DFT results

DFT (r2SCAN) gives TaNa₃S₂Se₂ (Fmm2, orthorhombic) an εs of 12.9.